crystal & space group & case & functional & remark & result \\
\hline
Ni substituted for one Ta atom 3.3 Å beneath the N-terminated (10-11) surface of ε-TaN & - & - & r²SCAN+rVV10 on rescaled rev-vdW-DF2 geometries & the same calculation in rev-vdW-DF2 missed its lab check on pure metals & substitution energy relative to bulk Ta and ferromagnetic bulk Ni 3.40 eV \\
reaction 5 MoBr4(g) + 29/3 SiH3CH3(g) → Mo5Si3(s) + 20/3 SiBr3CH3(g) + 13 H2(g) + 3 CH4(g) & - & - & CCSD(T) with measured sublimation enthalpies and rev-vdW-DF2's formation energy of the solid & - & ΔH(298 K) of reaction -21.91 eV \\
clean zb ZnS(110) slab & - & etch step CF3I(g) → CF3 (on 1 S) + I (on 1 Zn) (CF3I breaking its C-I bond), surface area of 1.22 nm² per cell & RPBE//r²SCAN+rVV10 & not checked against measurements & binding energy of the reactant on the surface before reaction (negative if bound) 0.10 eV; energy change from the separated reactants to the product 0.00 eV \\
bare Mo(110) & - & band of the antisymmetric C-H stretch of CH3 bonded to Si (2 modes per cell) at the reacting site after the step SiMe3(NMe2) → SiMe3* + NMe2*, 1.1 nm² cell & r²SCAN+rVV10 & not checked against measurements; the product may have lower forms & IR band intensity per simulation cell (electric field along the surface normal) 4.7 km/mol \\
ordered Mg0.25Zn0.75Se & P-43m, #215 & interstitial tungsten atom, ordered phase of the alloy & DD-RSH-CAM & - & d_min(W–Se), q = +3 2.68 angstrom; d_min(W–Zn), q = +2 2.65 angstrom; d_min(W–Zn), q = +1 2.62 angstrom; d_min(W–Zn), q = 0 2.51 angstrom; d_min(W–Zn), q = -1 2.52 angstrom \\
InAl3As4 & P-43m & Cu on In's site, an ordered alloy & hybrid DFT (HSE06) & less sure for a partly filled d or f shell; this method missed its lab check & (0/−) level relative to the valence band maximum 0.46 eV; (0/−) level's depth below the conduction band minimum 1.69 eV; (−/2−) level relative to the valence band maximum 0.97 eV; (−/2−) level's depth below the conduction band minimum 1.18 eV \\
gas-phase ligand-exchange intermediate (reactants ScCl3 + Ga(CH3)3, products Sc(CH3)Cl2 + Ga(CH3)2Cl) & - & spin multiplicity 1, containing both the breaking and the forming bonds & ωB97X-D3(BJ) & - & r(Sc–Cl) of the scissile bond 2.37 angstrom; bond order (Mayer) of the Sc–Cl bond broken on going from reactants to products 0.78; r(Ga–C) of the scissile bond 2.12 angstrom; bond order (Mayer) of the Ga–C bond broken on going from reactants to products 0.57; Sc–C distance (bond formed in the reaction) 2.27 angstrom; scandium-carbon bond order from Mayer analysis for the bond that the reaction forms 0.61 \\
OH/H-terminated AlN(10-10) (one OH on each surface Al, one H on each surface N) & - & band of the bend of OH bonded to Al and Hf (the lower in wavenumber of 2 such; one mode per cell) at the reacting site after the step O-H* + HfCl4 → O-HfCl3* + HCl, in-plane cell area of 0.9 nm² & HSE06-D3(BJ) & not checked against measurements; this method's intensities are noisy here, and weak ones by twofold or more; the product may have lower forms; less sure, as it couples to atoms that were held & IR band intensity per simulation cell (electric field along the surface normal) 0.0 km/mol \\